{"formula": "Si/Al0.6Ba0.4O1.3 interface", "xc": "DFT-r2SCAN", "remark": "a learned potential made the glass; this method failed its lab check", "insulator mass density ρ [g/cm3]": 4.003, "ion-clamped dielectric constant of the insulator": 2.868}
{"formula": "InAlAs2/Ba0.9Hf0.1O1.1 interface", "xc": "DFT-r2SCAN", "remark": "a learned potential made the glass; this method failed its lab check", "insulator mass density ρ [g/cm3]": 5.414, "ion-clamped dielectric constant of the insulator": 3.586}
{"formula": "GaN/Sc0.9Si0.1O1.55 interface", "xc": "DFT-r2SCAN", "remark": "a learned potential made the glass", "insulator mass density ρ [g/cm3]": 3.573, "ion-clamped dielectric constant of the insulator": 3.965}
{"formula": "GaN/Al0.9Mg0.1O1.45 interface", "xc": "DFT-r2SCAN", "remark": "a learned potential made the glass", "insulator mass density ρ [g/cm3]": 3.007, "ion-clamped dielectric constant of the insulator": 2.719}
{"formula": "GaN/Ti0.9Al0.1O1.95 interface", "xc": "DFT-r2SCAN", "remark": "a learned potential made the glass", "insulator mass density ρ [g/cm3]": 3.153, "ion-clamped dielectric constant of the insulator": 4.280}
{"formula": "SiGe3/Sc0.9Si0.1O1.55 interface", "xc": "DFT-r2SCAN", "remark": "a learned potential made the glass; this method failed its lab check", "insulator mass density ρ [g/cm3]": 3.573, "ion-clamped dielectric constant of the insulator": 3.965}
{"formula": "InGaAs2/AlN interface", "xc": "DFT-r2SCAN", "remark": "a learned potential made the glass; this method failed its lab check", "insulator mass density ρ [g/cm3]": 2.978, "ion-clamped dielectric constant of the insulator": 4.407}
{"formula": "GaN/Ti0.9Ga0.1O1.95 interface", "xc": "DFT-r2SCAN", "remark": "a learned potential made the glass", "insulator mass density ρ [g/cm3]": 3.350, "ion-clamped dielectric constant of the insulator": 4.350}
{"formula": "amorphous Al0.7Nb0.3O1.8 on GaN", "xc": "DFT-r2SCAN", "remark": "a learned potential made the glass", "insulator mass density ρ [g/cm3]": 3.362, "ion-clamped dielectric constant of the insulator": 3.110}
{"formula": "monolayer MoS2/Al0.8B0.2O1.5 interface", "xc": "DFT-r2SCAN", "remark": "a learned potential made the glass; this method failed its lab check", "insulator mass density ρ [g/cm3]": 2.588, "ion-clamped dielectric constant of the insulator": 2.469}
{"formula": "amorphous Ba0.8Si0.2O1.2 on GaN", "xc": "DFT-r2SCAN", "remark": "a learned potential made the glass", "insulator mass density ρ [g/cm3]": 4.862, "ion-clamped dielectric constant of the insulator": 3.234}
{"formula": "monolayer WSe2/AlO0.6N0.6 interface", "xc": "DFT-r2SCAN", "remark": "a learned potential made the glass; this method failed its lab check", "insulator mass density ρ [g/cm3]": 3.007, "ion-clamped dielectric constant of the insulator": 3.534}
{"formula": "GaN/TixZr1−xO2 (x = 0.7) interface", "xc": "DFT-r2SCAN", "remark": "a learned potential made the glass", "insulator mass density ρ [g/cm3]": 3.788, "ion-clamped dielectric constant of the insulator": 4.519}
{"formula": "GaN/Sc0.9Hf0.1O1.55 interface", "xc": "DFT-r2SCAN", "remark": "a learned potential made the glass", "insulator mass density ρ [g/cm3]": 4.372, "ion-clamped dielectric constant of the insulator": 4.214}
{"formula": "amorphous Sc0.9Ti0.1O1.55 on 4H-SiC", "xc": "DFT-r2SCAN", "remark": "a learned potential made the glass", "insulator mass density ρ [g/cm3]": 3.696, "ion-clamped dielectric constant of the insulator": 4.260}
{"formula": "Ga2AsSb/TiO2 interface", "xc": "DFT-r2SCAN", "remark": "a learned potential made the glass; this method failed its lab check", "insulator mass density ρ [g/cm3]": 3.211, "ion-clamped dielectric constant of the insulator": 4.547}